Computed values

With optB88-vdW//rev-vdW-DF2, we obtain for dissociation of adsorbed RhO(acac) into adsorbed RhO and adsorbed acetylacetonate on the (211) surface of Rh (acac: acetylacetonate) (remark: the same calculation in rev-vdW-DF2 missed its lab check) an Ea from the adsorbed reactant of 0.31 eV.
Calculations on Al-Re divacancy in Al6Re [Cmcm] with DFT (r2SCAN) (remark: this method missed its lab check on diffusion in compounds; a lower path may exist; may depend on the cell's size; uses lower magnetic states in which it wasn't relaxed) yield a migration energy along a of 3.65 eV, an activation energy for diffusion along a (formation + migration), stoichiometric crystal at 300 °C of 5.57 eV, a diffusion barrier along [100] with the lowest metastable state along the pathway as the energy zero of 3.10 eV, an activation energy for migration along [010] of 3.65 eV, an activation energy for diffusion along b (formation + migration), stoichiometric crystal at 300 °C of 5.57 eV and an activation energy for b-axis migration, measured from the lowest-lying metastable configuration on the path of 3.10 eV.
Calculations on the aqueous cleavage of the Ga-N bond of Ga(OH)2(H2O)-NHGa(OH)2(H2O) (a cluster model of GaN) by H3PO4 (3 further explicit waters, etchant at 1 mol/L, a path on which the metal first binds the new group) with ωB97M-V/SMD//B3LYP-D4 (remark: this method missed its lab check; no saddle was found, so a constrained structure stands in for it; includes the metal's uptake of water; the metal may hold too few waters; forms with a further bridge, which can be much lower, were left out) yield a relative Gibbs energy of TS1 (Ga-O formation, 25 °C, separated reactants taken as zero) of -3.9 kJ mol⁻¹.
Calculations on tricarbonyl(trimethylenemethane)ruthenium adsorbed on a full inhibitor layer of methanethiol (bound by MeSH → CH3S* + ½ H2; 6.1 per nm²), less one molecule per cell, on clean Cu(111) (1.48 nm² slab cell, gas phase at 10 Pa) with transition-state theory on optB88-vdW//r2SCAN+rVV10 (remark: not checked against measurements; with estimated vibrations) yield a log10(equilibrium coverage) of the molecularly adsorbed species at 250 °C, as a fraction of sites and with reactions neglected of -5.5.